Calculated properties

WCo (space group P63/mmc), substitutional Ni impurity at the Co site, 1-in-18 replacement
functional: r²SCAN
lattice constant a: 4.795 Å
lattice constant c: 7.754 Å
mean distance from the doped site to its 12 nearest neighbours: 2.601 Å
change in volume per atom: 0.068 %

BaZn2Sb2 (space group P-3m1)
functional: r²SCAN
lattice constant a: 4.583 Å
lattice constant c: 8.013 Å
density: 5.829 g/cm³
mean distance to the nearest neighbour: 2.881 Å
mean distance from Zn to its 4 nearest neighbours: 2.746 Å

Cr3Si-type Ti3Pt, substitutional Mg impurity at the Pt site, 1-in-8 replacement
functional: r²SCAN
lattice constant a: 5.049 Å
mean distance from the doped site to its 12 nearest neighbours: 2.909 Å
change in volume per atom: 1.595 %

BaMg2Sb2 (space group C2/c), substitutional Se impurity at the Sb site, 1-in-16 replacement
functional: PBEsol
lattice constant a: 11.40 Å
lattice constant b: 8.383 Å
lattice constant c: 8.010 Å
mean distance from the doped site to its 4 nearest neighbours: 2.707 Å
change in volume per atom: -0.811 %

Y3Sc5N8 (space group C2/m)
functional: r²SCAN
lattice constant a: 21.56 Å
lattice constant b: 3.289 Å
lattice constant c: 5.710 Å

Hf2Nb2TiC5 (space group R-3m), substitutional Zr impurity at the Hf site, dopant: Zr, 25%
functional: r²SCAN
lattice constant a: 3.201 Å
lattice constant c: 39.11 Å
mean distance from the doped site to its 6 nearest neighbours: 2.315 Å
change in volume per atom: 0.507 %

stannite Cu2CdSnS4 (space group I-42m), Gd substituting for Cd, 1 in 4
functional: PBEsol
lattice constant a: 5.592 Å
lattice constant c: 10.80 Å
mean distance from the doped site to its 4 nearest neighbours: 2.632 Å
change in volume per atom: 1.980 %

Ge5Si (space group P2/m), substitutional Ga impurity at the Si site, 1-in-8 replacement
functional: r²SCAN
lattice constant a: 6.898 Å
lattice constant b: 3.984 Å
lattice constant c: 9.757 Å
mean distance from the doped site to its 4 nearest neighbours: 2.432 Å
change in volume per atom: 0.285 %

InGaSSe (space group P2/m), substitutional Cd impurity at the In site, 1-in-8 replacement
functional: PBEsol
lattice constant a: 4.487 Å
lattice constant b: 3.843 Å
lattice constant c: 10.46 Å
mean distance from the doped site to its 4 nearest neighbours: 2.667 Å
change in volume per atom: -3.763 %

LaAu2ZnGa (space group F222)
functional: r²SCAN
lattice constant a: 6.142 Å
lattice constant b: 6.187 Å
lattice constant c: 11.06 Å
density: 10.56 g/cm³
mean distance to the nearest neighbour: 2.743 Å
mean distance from Ga to its 4 nearest neighbours: 2.588 Å

La2CoRhO6 (space group R-3)
functional: r²SCAN
lattice constant a: 5.624 Å
lattice constant c: 13.28 Å
density: 7.339 g/cm³
mean distance to the nearest neighbour: 2.080 Å
shortest distance between two atoms: 2.001 Å

HfRh3B (space group Pm-3m), substitutional Zr impurity at the Hf site, 1-in-7 replacement
functional: r²SCAN
lattice constant a: 4.098 Å
mean distance from the doped site to its 12 nearest neighbours: 2.906 Å
change in volume per atom: 0.144 %

La2Cu3Al (space group P63/mmc)
functional: r²SCAN
lattice constant a: 5.639 Å
lattice constant c: 8.444 Å
density: 7.076 g/cm³
mean distance to the nearest neighbour: 2.750 Å
shortest distance between two atoms: 2.600 Å

Sc8Ge3BiTe4 (space group R-3m)
functional: r²SCAN
lattice constant a: 8.142 Å
lattice constant c: 20.20 Å

PbZrF6, (110) film, about 9 Å thick
functional: PBEsol
lattice constant a: 5.368 Å
lattice constant b: 6.707 Å
mean distance to the nearest neighbour: 2.088 Å
height between the outermost atoms: 8.682 Å

KMnF3 (space group I4/mcm), Cr substituting for Mn, 1 in 8
functional: r²SCAN
lattice constant a: 5.831 Å
lattice constant c: 8.500 Å
mean distance from the doped site to its 6 nearest neighbours: 2.089 Å
change in volume per atom: -0.186 %

Hf2O (space group Pnnm)
functional: r²SCAN
lattice constant a: 5.073 Å
lattice constant b: 5.704 Å
lattice constant c: 3.160 Å
density: 13.55 g/cm³
mean distance to the nearest neighbour: 2.262 Å
shortest distance between two atoms: 2.262 Å

ε-iron monosilicide, substitutional Os impurity at the Fe site, 1-in-16 replacement
functional: r²SCAN
lattice constant a: 4.430 Å
mean distance from the doped site to its 13 nearest neighbours: 2.580 Å
change in volume per atom: 1.845 %

SbSeCl (space group P21/m)
functional: rVV10
lattice constant a: 6.048 Å
lattice constant b: 4.072 Å
lattice constant c: 7.050 Å
density: 4.517 g/cm³
mean distance to the nearest neighbour: 2.814 Å
mean distance from Sb to its 6 nearest neighbours: 2.882 Å

FeRhNi6 (space group P4/mmm)
functional: r²SCAN
lattice constant a: 5.044 Å
lattice constant c: 3.526 Å

CuSi2P3 (space group Cm), substitutional Ge impurity at the P site (next to 2 Cu and 2 Si), 1-in-15 replacement
functional: r²SCAN
lattice constant a: 6.463 Å
lattice constant b: 11.12 Å
lattice constant c: 3.639 Å
mean distance from the doped site to its 4 nearest neighbours: 2.334 Å
change in volume per atom: 0.947 %

ZrRuI6 (space group P31m), Sc substituting for Zr, 1 in 6
functional: r2SCAN+D3(BJ)
lattice constant a: 7.176 Å
lattice constant c: 6.515 Å
mean distance from the doped site to its 7 nearest neighbours: 2.932 Å
change in volume per atom: -0.263 %

BaMg2AuZn (space group I4mm)
functional: r²SCAN
lattice constant a: 4.557 Å
lattice constant c: 12.29 Å
density: 5.835 g/cm³
mean distance to the nearest neighbour: 2.925 Å
shortest distance between two atoms: 2.760 Å

Hf2ZrSn2Se10 (space group P-3m1)
functional: r2SCAN+D3(BJ)
lattice constant a: 3.786 Å
lattice constant c: 31.09 Å

Pb4Sn3S6Se (space group Cm)
functional: r²SCAN
lattice constant a: 14.05 Å
lattice constant b: 4.198 Å
lattice constant c: 12.68 Å

LiCd2GaS4 (space group I-42m)
functional: r²SCAN
lattice constant a: 5.750 Å
lattice constant c: 11.01 Å

Ca2MnRh3 (space group R-3m)
functional: PBEsol
lattice constant a: 5.431 Å
lattice constant c: 12.09 Å

BaCa3Ge2 (space group Pmc21)
functional: HSE06
lattice constant a: 4.982 Å
lattice constant b: 9.160 Å
lattice constant c: 8.196 Å
density: 3.577 g/cm³
mean distance to the nearest neighbour: 3.103 Å
shortest distance between two atoms: 2.993 Å

Al4N3P (space group Pm), substitutional Si impurity at the P site, 1-in-4 replacement
functional: HSE06
lattice constant a: 5.368 Å
lattice constant b: 3.138 Å
lattice constant c: 5.863 Å
mean distance from the doped site to its 4 nearest neighbours: 2.365 Å
change in volume per atom: -0.711 %

Zr4TiZn (space group Cmmm)
functional: r²SCAN
lattice constant a: 4.384 Å
lattice constant b: 12.97 Å
lattice constant c: 4.341 Å

Pb4SnSe5 (space group R-3m)
functional: r²SCAN
lattice constant a: 4.345 Å
lattice constant c: 53.27 Å

21R-silicon carbide (space group R3m), substitutional Bi impurity at the Si site (site 2 of 7), dopant: Bi, 4.76%
functional: r²SCAN
lattice constant a: 3.115 Å
lattice constant c: 53.41 Å
mean distance from the doped site to its 4 nearest neighbours: 2.215 Å
change in volume per atom: 3.413 %